Relaxed structures from a DFT study of an adlayer of atomic B on Rh(100)

They can include metastable forms and reference structures, such as a clean host or a free molecule. Learned potentials proposed many of the starting structures, and made any amorphous part.

A slab (BRh80), relaxed in rev-vdW-DF2 with the first 48 atoms held:
81
Lattice="10.7803 0 0 0 10.7803 0 0 0 22.5" pbc="T T F"
Rh 0 0 6
Rh 2.695 0 6
Rh 5.39 0 6
Rh 8.085 0 6
Rh 0 2.695 6
Rh 2.695 2.695 6
Rh 5.39 2.695 6
Rh 8.085 2.695 6
Rh 0 5.39 6
Rh 2.695 5.39 6
Rh 5.39 5.39 6
Rh 8.085 5.39 6
Rh 0 8.085 6
Rh 2.695 8.085 6
Rh 5.39 8.085 6
Rh 8.085 8.085 6
Rh 1.347 1.347 7.906
Rh 4.043 1.347 7.906
Rh 6.738 1.347 7.906
Rh 9.433 1.347 7.906
Rh 1.347 4.043 7.906
Rh 4.043 4.043 7.906
Rh 6.738 4.043 7.906
Rh 9.433 4.043 7.906
Rh 1.347 6.738 7.906
Rh 4.043 6.738 7.906
Rh 6.738 6.738 7.906
Rh 9.433 6.738 7.906
Rh 1.347 9.433 7.906
Rh 4.043 9.433 7.906
Rh 6.738 9.433 7.906
Rh 9.433 9.433 7.906
Rh 0 0 9.811
Rh 2.695 0 9.811
Rh 5.39 0 9.811
Rh 8.085 0 9.811
Rh 0 2.695 9.811
Rh 2.695 2.695 9.811
Rh 5.39 2.695 9.811
Rh 8.085 2.695 9.811
Rh 0 5.39 9.811
Rh 2.695 5.39 9.811
Rh 5.39 5.39 9.811
Rh 8.085 5.39 9.811
Rh 0 8.085 9.811
Rh 2.695 8.085 9.811
Rh 5.39 8.085 9.811
Rh 8.085 8.085 9.811
Rh 1.354 1.348 11.739
Rh 4.042 1.347 11.729
Rh 6.731 1.347 11.739
Rh 9.432 1.347 11.73
Rh 1.35 4.045 11.714
Rh 4.042 4.044 11.729
Rh 6.736 4.044 11.715
Rh 9.433 4.049 11.739
Rh 1.349 6.738 11.729
Rh 4.043 6.738 11.725
Rh 6.736 6.738 11.728
Rh 9.432 6.738 11.729
Rh 1.349 9.43 11.714
Rh 4.042 9.431 11.729
Rh 6.735 9.431 11.715
Rh 9.432 9.426 11.739
Rh 2.709 2.698 13.551
Rh 5.377 2.697 13.551
Rh 0.073 2.767 13.65
Rh 8.013 2.769 13.649
Rh 0.004 5.403 13.551
Rh 2.697 5.39 13.552
Rh 5.391 5.39 13.552
Rh 8.084 5.404 13.551
Rh 0.004 8.071 13.551
Rh 2.696 8.085 13.552
Rh 5.391 8.085 13.552
Rh 8.084 8.072 13.551
Rh 0.074 10.706 13.649
Rh 8.013 10.709 13.649
Rh 2.709 10.778 13.551
Rh 5.377 10.778 13.551
B 9.434 1.347 14.003

A slab (B3Rh80), relaxed in rev-vdW-DF2 with the first 48 atoms held:
83
Lattice="10.7803 0 0 0 10.7803 0 0 0 22.5" pbc="T T F"
Rh 0 0 6
Rh 2.695 0 6
Rh 5.39 0 6
Rh 8.085 0 6
Rh 0 2.695 6
Rh 2.695 2.695 6
Rh 5.39 2.695 6
Rh 8.085 2.695 6
Rh 0 5.39 6
Rh 2.695 5.39 6
Rh 5.39 5.39 6
Rh 8.085 5.39 6
Rh 0 8.085 6
Rh 2.695 8.085 6
Rh 5.39 8.085 6
Rh 8.085 8.085 6
Rh 1.347 1.347 7.906
Rh 4.043 1.347 7.906
Rh 6.738 1.347 7.906
Rh 9.433 1.347 7.906
Rh 1.347 4.043 7.906
Rh 4.043 4.043 7.906
Rh 6.738 4.043 7.906
Rh 9.433 4.043 7.906
Rh 1.347 6.738 7.906
Rh 4.043 6.738 7.906
Rh 6.738 6.738 7.906
Rh 9.433 6.738 7.906
Rh 1.347 9.433 7.906
Rh 4.043 9.433 7.906
Rh 6.738 9.433 7.906
Rh 9.433 9.433 7.906
Rh 0 0 9.811
Rh 2.695 0 9.811
Rh 5.39 0 9.811
Rh 8.085 0 9.811
Rh 0 2.695 9.811
Rh 2.695 2.695 9.811
Rh 5.39 2.695 9.811
Rh 8.085 2.695 9.811
Rh 0 5.39 9.811
Rh 2.695 5.39 9.811
Rh 5.39 5.39 9.811
Rh 8.085 5.39 9.811
Rh 0 8.085 9.811
Rh 2.695 8.085 9.811
Rh 5.39 8.085 9.811
Rh 8.085 8.085 9.811
Rh 9.433 1.348 11.732
Rh 1.351 1.351 11.681
Rh 4.043 1.353 11.728
Rh 6.734 1.351 11.681
Rh 1.353 4.043 11.728
Rh 4.043 4.043 11.713
Rh 6.732 4.043 11.728
Rh 9.433 4.043 11.728
Rh 1.351 6.734 11.681
Rh 4.043 6.732 11.728
Rh 6.734 6.734 11.681
Rh 9.433 6.738 11.732
Rh 1.348 9.433 11.732
Rh 4.043 9.433 11.728
Rh 6.738 9.433 11.732
Rh 9.433 9.433 11.73
Rh 2.708 2.708 13.539
Rh 5.378 2.708 13.539
Rh 2.708 5.377 13.539
Rh 5.377 5.377 13.539
Rh 0.037 0.037 13.617
Rh 8.049 0.037 13.617
Rh 2.642 0.073 13.633
Rh 5.443 0.073 13.633
Rh 0.074 2.642 13.633
Rh 8.012 2.642 13.633
Rh 0.074 5.443 13.633
Rh 8.012 5.443 13.633
Rh 0.037 8.049 13.617
Rh 2.642 8.012 13.633
Rh 5.443 8.012 13.633
Rh 8.049 8.049 13.617
B 9.433 4.043 14.047
B 4.043 9.433 14.048
B 9.433 9.433 14.194

A slab (B3Rh80), relaxed in rev-vdW-DF2 with the first 48 atoms held:
83
Lattice="10.7803 0 0 0 10.7803 0 0 0 22.5" pbc="T T F"
Rh 0 0 6
Rh 2.695 0 6
Rh 5.39 0 6
Rh 8.085 0 6
Rh 0 2.695 6
Rh 2.695 2.695 6
Rh 5.39 2.695 6
Rh 8.085 2.695 6
Rh 0 5.39 6
Rh 2.695 5.39 6
Rh 5.39 5.39 6
Rh 8.085 5.39 6
Rh 0 8.085 6
Rh 2.695 8.085 6
Rh 5.39 8.085 6
Rh 8.085 8.085 6
Rh 1.347 1.347 7.906
Rh 4.043 1.347 7.906
Rh 6.738 1.347 7.906
Rh 9.433 1.347 7.906
Rh 1.347 4.043 7.906
Rh 4.043 4.043 7.906
Rh 6.738 4.043 7.906
Rh 9.433 4.043 7.906
Rh 1.347 6.738 7.906
Rh 4.043 6.738 7.906
Rh 6.738 6.738 7.906
Rh 9.433 6.738 7.906
Rh 1.347 9.433 7.906
Rh 4.043 9.433 7.906
Rh 6.738 9.433 7.906
Rh 9.433 9.433 7.906
Rh 0 0 9.811
Rh 2.695 0 9.811
Rh 5.39 0 9.811
Rh 8.085 0 9.811
Rh 0 2.695 9.811
Rh 2.695 2.695 9.811
Rh 5.39 2.695 9.811
Rh 8.085 2.695 9.811
Rh 0 5.39 9.811
Rh 2.695 5.39 9.811
Rh 5.39 5.39 9.811
Rh 8.085 5.39 9.811
Rh 0 8.085 9.811
Rh 2.695 8.085 9.811
Rh 5.39 8.085 9.811
Rh 8.085 8.085 9.811
Rh 1.353 1.347 11.724
Rh 4.043 1.348 11.714
Rh 6.733 1.346 11.724
Rh 9.433 1.361 11.724
Rh 1.351 4.04 11.684
Rh 4.043 4.039 11.726
Rh 6.734 4.04 11.684
Rh 9.433 4.046 11.722
Rh 1.347 6.736 11.707
Rh 4.043 6.738 11.725
Rh 6.738 6.736 11.707
Rh 9.433 6.732 11.724
Rh 1.351 9.437 11.71
Rh 4.043 9.44 11.731
Rh 6.734 9.438 11.71
Rh 9.433 9.418 11.726
Rh 2.716 0.018 13.543
Rh 5.369 0.017 13.543
Rh 2.712 2.683 13.539
Rh 5.373 2.683 13.539
Rh 8.098 5.387 13.533
Rh 10.767 5.387 13.533
Rh 0.089 2.797 13.647
Rh 7.997 2.797 13.646
Rh 2.618 5.318 13.639
Rh 5.467 5.319 13.638
Rh 0.07 7.981 13.646
Rh 8.014 7.98 13.646
Rh 2.64 8.16 13.64
Rh 5.444 8.16 13.64
Rh 0.101 10.777 13.734
Rh 7.985 10.778 13.734
B 9.433 1.423 14.001
B 4.042 6.725 14.004
B 9.432 9.366 14.023

A slab (B3Rh80), relaxed in rev-vdW-DF2 with the first 48 atoms held:
83
Lattice="10.7803 0 0 0 10.7803 0 0 0 22.5" pbc="T T F"
Rh 0 0 6
Rh 2.695 0 6
Rh 5.39 0 6
Rh 8.085 0 6
Rh 0 2.695 6
Rh 2.695 2.695 6
Rh 5.39 2.695 6
Rh 8.085 2.695 6
Rh 0 5.39 6
Rh 2.695 5.39 6
Rh 5.39 5.39 6
Rh 8.085 5.39 6
Rh 0 8.085 6
Rh 2.695 8.085 6
Rh 5.39 8.085 6
Rh 8.085 8.085 6
Rh 1.347 1.347 7.906
Rh 4.043 1.347 7.906
Rh 6.738 1.347 7.906
Rh 9.433 1.347 7.906
Rh 1.347 4.043 7.906
Rh 4.043 4.043 7.906
Rh 6.738 4.043 7.906
Rh 9.433 4.043 7.906
Rh 1.347 6.738 7.906
Rh 4.043 6.738 7.906
Rh 6.738 6.738 7.906
Rh 9.433 6.738 7.906
Rh 1.347 9.433 7.906
Rh 4.043 9.433 7.906
Rh 6.738 9.433 7.906
Rh 9.433 9.433 7.906
Rh 0 0 9.811
Rh 2.695 0 9.811
Rh 5.39 0 9.811
Rh 8.085 0 9.811
Rh 0 2.695 9.811
Rh 2.695 2.695 9.811
Rh 5.39 2.695 9.811
Rh 8.085 2.695 9.811
Rh 0 5.39 9.811
Rh 2.695 5.39 9.811
Rh 5.39 5.39 9.811
Rh 8.085 5.39 9.811
Rh 0 8.085 9.811
Rh 2.695 8.085 9.811
Rh 5.39 8.085 9.811
Rh 8.085 8.085 9.811
Rh 1.349 1.347 11.7
Rh 4.043 1.347 11.734
Rh 6.737 1.347 11.7
Rh 9.433 1.347 11.728
Rh 1.344 4.046 11.712
Rh 4.043 4.045 11.731
Rh 6.742 4.046 11.712
Rh 9.433 4.047 11.727
Rh 1.343 6.738 11.692
Rh 4.043 6.738 11.731
Rh 6.742 6.738 11.692
Rh 9.433 6.738 11.713
Rh 1.343 9.429 11.712
Rh 4.043 9.431 11.731
Rh 6.742 9.429 11.712
Rh 9.433 9.428 11.727
Rh 8.097 5.408 13.538
Rh 10.769 5.408 13.538
Rh 8.097 8.068 13.538
Rh 10.769 8.068 13.538
Rh 2.643 0.044 13.626
Rh 5.442 0.044 13.626
Rh 2.643 2.651 13.627
Rh 5.442 2.651 13.627
Rh 0.059 2.767 13.638
Rh 8.026 2.767 13.638
Rh 2.624 5.436 13.63
Rh 5.461 5.436 13.63
Rh 2.624 8.039 13.63
Rh 5.461 8.039 13.63
Rh 0.059 10.708 13.638
Rh 8.026 10.708 13.638
B 9.433 1.347 14.023
B 4.043 4.055 14.098
B 4.043 9.42 14.098

A slab (B3Rh80), relaxed in rev-vdW-DF2 with the first 48 atoms held:
83
Lattice="10.7803 0 0 0 10.7803 0 0 0 22.5" pbc="T T F"
Rh 0 0 6
Rh 2.695 0 6
Rh 5.39 0 6
Rh 8.085 0 6
Rh 0 2.695 6
Rh 2.695 2.695 6
Rh 5.39 2.695 6
Rh 8.085 2.695 6
Rh 0 5.39 6
Rh 2.695 5.39 6
Rh 5.39 5.39 6
Rh 8.085 5.39 6
Rh 0 8.085 6
Rh 2.695 8.085 6
Rh 5.39 8.085 6
Rh 8.085 8.085 6
Rh 1.347 1.347 7.906
Rh 4.043 1.347 7.906
Rh 6.738 1.347 7.906
Rh 9.433 1.347 7.906
Rh 1.347 4.043 7.906
Rh 4.043 4.043 7.906
Rh 6.738 4.043 7.906
Rh 9.433 4.043 7.906
Rh 1.347 6.738 7.906
Rh 4.043 6.738 7.906
Rh 6.738 6.738 7.906
Rh 9.433 6.738 7.906
Rh 1.347 9.433 7.906
Rh 4.043 9.433 7.906
Rh 6.738 9.433 7.906
Rh 9.433 9.433 7.906
Rh 0 0 9.811
Rh 2.695 0 9.811
Rh 5.39 0 9.811
Rh 8.085 0 9.811
Rh 0 2.695 9.811
Rh 2.695 2.695 9.811
Rh 5.39 2.695 9.811
Rh 8.085 2.695 9.811
Rh 0 5.39 9.811
Rh 2.695 5.39 9.811
Rh 5.39 5.39 9.811
Rh 8.085 5.39 9.811
Rh 0 8.085 9.811
Rh 2.695 8.085 9.811
Rh 5.39 8.085 9.811
Rh 8.085 8.085 9.811
Rh 1.346 1.344 11.71
Rh 4.041 1.348 11.728
Rh 6.742 1.344 11.687
Rh 9.431 1.341 11.699
Rh 1.333 4.042 11.727
Rh 4.058 4.043 11.733
Rh 6.745 4.043 11.723
Rh 9.428 4.043 11.725
Rh 1.346 6.741 11.71
Rh 4.041 6.737 11.728
Rh 6.742 6.741 11.687
Rh 9.431 6.744 11.699
Rh 1.343 9.433 11.727
Rh 4.041 9.433 11.735
Rh 6.742 9.433 11.724
Rh 9.43 9.433 11.714
Rh 8.097 0.002 13.537
Rh 8.084 2.692 13.535
Rh 8.085 5.393 13.535
Rh 8.097 8.083 13.537
Rh 10.766 8.101 13.539
Rh 10.766 10.765 13.538
Rh 2.626 0.035 13.632
Rh 5.458 0.043 13.629
Rh 5.492 2.635 13.636
Rh 10.678 2.604 13.648
Rh 5.492 5.451 13.637
Rh 10.679 5.481 13.648
Rh 5.458 8.042 13.629
Rh 2.627 8.05 13.632
Rh 2.697 2.616 13.73
Rh 2.698 5.469 13.73
B 1.262 4.042 14.018
B 4.117 4.043 14.085
B 4.05 9.433 14.102

A slab (B6Rh80), relaxed in rev-vdW-DF2 with the first 48 atoms held:
86
Lattice="10.7803 0 0 0 10.7803 0 0 0 22.5" pbc="T T F"
Rh 0 0 6
Rh 2.695 0 6
Rh 5.39 0 6
Rh 8.085 0 6
Rh 0 2.695 6
Rh 2.695 2.695 6
Rh 5.39 2.695 6
Rh 8.085 2.695 6
Rh 0 5.39 6
Rh 2.695 5.39 6
Rh 5.39 5.39 6
Rh 8.085 5.39 6
Rh 0 8.085 6
Rh 2.695 8.085 6
Rh 5.39 8.085 6
Rh 8.085 8.085 6
Rh 1.347 1.347 7.906
Rh 4.043 1.347 7.906
Rh 6.738 1.347 7.906
Rh 9.433 1.347 7.906
Rh 1.347 4.043 7.906
Rh 4.043 4.043 7.906
Rh 6.738 4.043 7.906
Rh 9.433 4.043 7.906
Rh 1.347 6.738 7.906
Rh 4.043 6.738 7.906
Rh 6.738 6.738 7.906
Rh 9.433 6.738 7.906
Rh 1.347 9.433 7.906
Rh 4.043 9.433 7.906
Rh 6.738 9.433 7.906
Rh 9.433 9.433 7.906
Rh 0 0 9.811
Rh 2.695 0 9.811
Rh 5.39 0 9.811
Rh 8.085 0 9.811
Rh 0 2.695 9.811
Rh 2.695 2.695 9.811
Rh 5.39 2.695 9.811
Rh 8.085 2.695 9.811
Rh 0 5.39 9.811
Rh 2.695 5.39 9.811
Rh 5.39 5.39 9.811
Rh 8.085 5.39 9.811
Rh 0 8.085 9.811
Rh 2.695 8.085 9.811
Rh 5.39 8.085 9.811
Rh 8.085 8.085 9.811
Rh 4.043 1.348 11.7
Rh 6.738 1.331 11.723
Rh 9.433 1.348 11.7
Rh 1.347 1.364 11.723
Rh 1.348 4.043 11.707
Rh 4.05 4.043 11.673
Rh 6.738 4.043 11.712
Rh 9.426 4.043 11.672
Rh 1.348 6.721 11.723
Rh 4.043 6.738 11.7
Rh 9.433 6.738 11.7
Rh 6.738 6.754 11.723
Rh 1.348 9.433 11.712
Rh 4.035 9.433 11.673
Rh 6.738 9.433 11.707
Rh 9.44 9.433 11.673
Rh 2.732 2.764 13.608
Rh 10.744 2.764 13.608
Rh 2.732 5.321 13.608
Rh 10.744 5.322 13.608
Rh 5.354 8.154 13.608
Rh 8.122 8.154 13.608
Rh 5.354 10.712 13.608
Rh 8.122 10.712 13.608
Rh 2.783 0.043 13.713
Rh 10.693 0.043 13.713
Rh 5.303 2.652 13.713
Rh 8.173 2.652 13.713
Rh 5.303 5.433 13.713
Rh 8.173 5.434 13.713
Rh 2.783 8.042 13.713
Rh 10.693 8.042 13.713
B 6.738 4.043 13.999
B 1.347 9.433 13.999
B 6.738 1.276 14.197
B 1.347 1.42 14.196
B 1.348 6.666 14.197
B 6.738 6.81 14.197

A slab (B6Rh80), relaxed in rev-vdW-DF2 with the first 48 atoms held:
86
Lattice="10.7803 0 0 0 10.7803 0 0 0 22.5" pbc="T T F"
Rh 0 0 6
Rh 2.695 0 6
Rh 5.39 0 6
Rh 8.085 0 6
Rh 0 2.695 6
Rh 2.695 2.695 6
Rh 5.39 2.695 6
Rh 8.085 2.695 6
Rh 0 5.39 6
Rh 2.695 5.39 6
Rh 5.39 5.39 6
Rh 8.085 5.39 6
Rh 0 8.085 6
Rh 2.695 8.085 6
Rh 5.39 8.085 6
Rh 8.085 8.085 6
Rh 1.347 1.347 7.906
Rh 4.043 1.347 7.906
Rh 6.738 1.347 7.906
Rh 9.433 1.347 7.906
Rh 1.347 4.043 7.906
Rh 4.043 4.043 7.906
Rh 6.738 4.043 7.906
Rh 9.433 4.043 7.906
Rh 1.347 6.738 7.906
Rh 4.043 6.738 7.906
Rh 6.738 6.738 7.906
Rh 9.433 6.738 7.906
Rh 1.347 9.433 7.906
Rh 4.043 9.433 7.906
Rh 6.738 9.433 7.906
Rh 9.433 9.433 7.906
Rh 0 0 9.811
Rh 2.695 0 9.811
Rh 5.39 0 9.811
Rh 8.085 0 9.811
Rh 0 2.695 9.811
Rh 2.695 2.695 9.811
Rh 5.39 2.695 9.811
Rh 8.085 2.695 9.811
Rh 0 5.39 9.811
Rh 2.695 5.39 9.811
Rh 5.39 5.39 9.811
Rh 8.085 5.39 9.811
Rh 0 8.085 9.811
Rh 2.695 8.085 9.811
Rh 5.39 8.085 9.811
Rh 8.085 8.085 9.811
Rh 4.043 4.043 11.64
Rh 9.433 4.043 11.64
Rh 4.043 1.346 11.701
Rh 9.433 1.346 11.701
Rh 1.347 1.36 11.723
Rh 6.738 1.36 11.723
Rh 1.347 4.043 11.707
Rh 6.738 4.043 11.707
Rh 1.348 6.725 11.723
Rh 4.043 6.739 11.701
Rh 6.738 6.725 11.723
Rh 9.433 6.739 11.701
Rh 1.347 9.433 11.724
Rh 4.042 9.433 11.7
Rh 6.738 9.433 11.724
Rh 9.433 9.433 11.7
Rh 2.745 2.763 13.599
Rh 5.341 2.762 13.6
Rh 8.135 2.762 13.6
Rh 10.73 2.763 13.599
Rh 2.745 5.322 13.599
Rh 5.341 5.323 13.6
Rh 8.135 5.323 13.6
Rh 10.731 5.322 13.599
Rh 2.764 0.041 13.711
Rh 5.321 0.039 13.71
Rh 8.154 0.038 13.709
Rh 10.711 0.041 13.711
Rh 2.764 8.044 13.711
Rh 5.321 8.046 13.71
Rh 8.154 8.046 13.709
Rh 10.711 8.044 13.711
B 1.348 9.433 14.089
B 6.737 9.433 14.095
B 1.347 1.438 14.192
B 6.738 1.435 14.192
B 1.347 6.648 14.192
B 6.738 6.651 14.192

A slab (B6Rh80), relaxed in rev-vdW-DF2 with the first 48 atoms held:
86
Lattice="10.7803 0 0 0 10.7803 0 0 0 22.5" pbc="T T F"
Rh 0 0 6
Rh 2.695 0 6
Rh 5.39 0 6
Rh 8.085 0 6
Rh 0 2.695 6
Rh 2.695 2.695 6
Rh 5.39 2.695 6
Rh 8.085 2.695 6
Rh 0 5.39 6
Rh 2.695 5.39 6
Rh 5.39 5.39 6
Rh 8.085 5.39 6
Rh 0 8.085 6
Rh 2.695 8.085 6
Rh 5.39 8.085 6
Rh 8.085 8.085 6
Rh 1.347 1.347 7.906
Rh 4.043 1.347 7.906
Rh 6.738 1.347 7.906
Rh 9.433 1.347 7.906
Rh 1.347 4.043 7.906
Rh 4.043 4.043 7.906
Rh 6.738 4.043 7.906
Rh 9.433 4.043 7.906
Rh 1.347 6.738 7.906
Rh 4.043 6.738 7.906
Rh 6.738 6.738 7.906
Rh 9.433 6.738 7.906
Rh 1.347 9.433 7.906
Rh 4.043 9.433 7.906
Rh 6.738 9.433 7.906
Rh 9.433 9.433 7.906
Rh 0 0 9.811
Rh 2.695 0 9.811
Rh 5.39 0 9.811
Rh 8.085 0 9.811
Rh 0 2.695 9.811
Rh 2.695 2.695 9.811
Rh 5.39 2.695 9.811
Rh 8.085 2.695 9.811
Rh 0 5.39 9.811
Rh 2.695 5.39 9.811
Rh 5.39 5.39 9.811
Rh 8.085 5.39 9.811
Rh 0 8.085 9.811
Rh 2.695 8.085 9.811
Rh 5.39 8.085 9.811
Rh 8.085 8.085 9.811
Rh 1.352 1.348 11.678
Rh 4.031 1.347 11.699
Rh 6.745 1.348 11.713
Rh 9.434 1.347 11.709
Rh 1.343 4.043 11.686
Rh 4.035 4.042 11.719
Rh 6.736 4.043 11.711
Rh 9.44 4.043 11.728
Rh 1.352 6.738 11.678
Rh 4.03 6.738 11.699
Rh 6.745 6.738 11.713
Rh 9.434 6.738 11.709
Rh 1.343 9.433 11.686
Rh 4.035 9.433 11.719
Rh 6.736 9.433 11.711
Rh 9.44 9.433 11.729
Rh 5.365 0.008 13.646
Rh 0.074 0.052 13.612
Rh 0.074 2.643 13.613
Rh 2.656 2.728 13.607
Rh 5.365 2.687 13.647
Rh 0.074 5.443 13.613
Rh 2.655 5.357 13.608
Rh 5.365 5.398 13.646
Rh 0.074 8.034 13.612
Rh 2.655 8.118 13.608
Rh 5.365 8.078 13.646
Rh 2.656 10.748 13.608
Rh 8.072 0.057 13.719
Rh 8.072 2.638 13.718
Rh 8.072 5.447 13.718
Rh 8.072 8.028 13.719
B 9.5 4.043 14.116
B 9.5 9.433 14.121
B 3.958 1.347 14.334
B 6.723 4.042 14.338
B 3.958 6.738 14.332
B 6.723 9.433 14.339

A slab (B6Rh80), relaxed in rev-vdW-DF2 with the first 48 atoms held:
86
Lattice="10.7803 0 0 0 10.7803 0 0 0 22.5" pbc="T T F"
Rh 0 0 6
Rh 2.695 0 6
Rh 5.39 0 6
Rh 8.085 0 6
Rh 0 2.695 6
Rh 2.695 2.695 6
Rh 5.39 2.695 6
Rh 8.085 2.695 6
Rh 0 5.39 6
Rh 2.695 5.39 6
Rh 5.39 5.39 6
Rh 8.085 5.39 6
Rh 0 8.085 6
Rh 2.695 8.085 6
Rh 5.39 8.085 6
Rh 8.085 8.085 6
Rh 1.347 1.347 7.906
Rh 4.043 1.347 7.906
Rh 6.738 1.347 7.906
Rh 9.433 1.347 7.906
Rh 1.347 4.043 7.906
Rh 4.043 4.043 7.906
Rh 6.738 4.043 7.906
Rh 9.433 4.043 7.906
Rh 1.347 6.738 7.906
Rh 4.043 6.738 7.906
Rh 6.738 6.738 7.906
Rh 9.433 6.738 7.906
Rh 1.347 9.433 7.906
Rh 4.043 9.433 7.906
Rh 6.738 9.433 7.906
Rh 9.433 9.433 7.906
Rh 0 0 9.811
Rh 2.695 0 9.811
Rh 5.39 0 9.811
Rh 8.085 0 9.811
Rh 0 2.695 9.811
Rh 2.695 2.695 9.811
Rh 5.39 2.695 9.811
Rh 8.085 2.695 9.811
Rh 0 5.39 9.811
Rh 2.695 5.39 9.811
Rh 5.39 5.39 9.811
Rh 8.085 5.39 9.811
Rh 0 8.085 9.811
Rh 2.695 8.085 9.811
Rh 5.39 8.085 9.811
Rh 8.085 8.085 9.811
Rh 1.353 1.341 11.718
Rh 4.041 1.347 11.714
Rh 9.435 1.342 11.715
Rh 6.732 1.357 11.716
Rh 1.352 4.043 11.725
Rh 4.035 4.043 11.659
Rh 6.734 4.043 11.714
Rh 9.441 4.043 11.674
Rh 1.353 6.744 11.718
Rh 4.041 6.738 11.714
Rh 6.732 6.729 11.716
Rh 9.435 6.743 11.715
Rh 1.345 9.433 11.722
Rh 4.044 9.433 11.678
Rh 6.738 9.433 11.713
Rh 9.434 9.433 11.69
Rh 2.73 2.728 13.605
Rh 5.346 2.758 13.607
Rh 5.346 5.328 13.607
Rh 2.73 5.357 13.605
Rh 2.725 8.131 13.611
Rh 10.758 8.121 13.613
Rh 2.725 10.734 13.611
Rh 10.758 10.744 13.613
Rh 5.294 0.039 13.72
Rh 8.168 0.045 13.714
Rh 8.102 2.732 13.65
Rh 10.766 2.706 13.656
Rh 8.103 5.353 13.65
Rh 10.766 5.379 13.656
Rh 5.294 8.046 13.72
Rh 8.168 8.04 13.714
B 6.736 9.433 13.997
B 1.378 1.327 14.239
B 1.378 6.758 14.239
B 6.706 1.398 14.257
B 6.706 6.687 14.257
B 9.451 4.043 14.498

A slab (B9Rh80), relaxed in rev-vdW-DF2 with the first 48 atoms held:
89
Lattice="10.7803 0 0 0 10.7803 0 0 0 22.5" pbc="T T F"
Rh 0 0 6
Rh 2.695 0 6
Rh 5.39 0 6
Rh 8.085 0 6
Rh 0 2.695 6
Rh 2.695 2.695 6
Rh 5.39 2.695 6
Rh 8.085 2.695 6
Rh 0 5.39 6
Rh 2.695 5.39 6
Rh 5.39 5.39 6
Rh 8.085 5.39 6
Rh 0 8.085 6
Rh 2.695 8.085 6
Rh 5.39 8.085 6
Rh 8.085 8.085 6
Rh 1.347 1.347 7.906
Rh 4.043 1.347 7.906
Rh 6.738 1.347 7.906
Rh 9.433 1.347 7.906
Rh 1.347 4.043 7.906
Rh 4.043 4.043 7.906
Rh 6.738 4.043 7.906
Rh 9.433 4.043 7.906
Rh 1.347 6.738 7.906
Rh 4.043 6.738 7.906
Rh 6.738 6.738 7.906
Rh 9.433 6.738 7.906
Rh 1.347 9.433 7.906
Rh 4.043 9.433 7.906
Rh 6.738 9.433 7.906
Rh 9.433 9.433 7.906
Rh 0 0 9.811
Rh 2.695 0 9.811
Rh 5.39 0 9.811
Rh 8.085 0 9.811
Rh 0 2.695 9.811
Rh 2.695 2.695 9.811
Rh 5.39 2.695 9.811
Rh 8.085 2.695 9.811
Rh 0 5.39 9.811
Rh 2.695 5.39 9.811
Rh 5.39 5.39 9.811
Rh 8.085 5.39 9.811
Rh 0 8.085 9.811
Rh 2.695 8.085 9.811
Rh 5.39 8.085 9.811
Rh 8.085 8.085 9.811
Rh 1.347 1.347 11.726
Rh 4.04 1.347 11.679
Rh 6.738 1.347 11.717
Rh 9.435 1.347 11.679
Rh 1.347 4.04 11.679
Rh 4.042 4.042 11.72
Rh 6.738 4.036 11.701
Rh 9.433 4.042 11.72
Rh 1.347 6.738 11.717
Rh 4.036 6.738 11.701
Rh 6.738 6.738 11.679
Rh 9.439 6.738 11.701
Rh 1.347 9.435 11.679
Rh 4.042 9.433 11.72
Rh 6.738 9.439 11.701
Rh 9.433 9.433 11.72
Rh 0.001 0.001 13.649
Rh 2.694 0.001 13.649
Rh 0.001 2.694 13.649
Rh 2.694 2.694 13.649
Rh 5.388 0.02 13.653
Rh 8.088 0.02 13.653
Rh 5.388 2.675 13.653
Rh 8.088 2.675 13.653
Rh 0.02 5.387 13.653
Rh 2.675 5.387 13.653
Rh 0.02 8.088 13.653
Rh 2.675 8.088 13.653
Rh 5.325 5.325 13.775
Rh 8.15 5.325 13.775
Rh 5.325 8.15 13.775
Rh 8.15 8.15 13.775
B 6.738 6.737 13.857
B 4.026 1.347 14.439
B 9.449 1.347 14.439
B 1.347 4.026 14.439
B 1.347 9.449 14.439
B 6.738 3.951 14.472
B 3.951 6.738 14.472
B 9.524 6.738 14.472
B 6.738 9.524 14.472
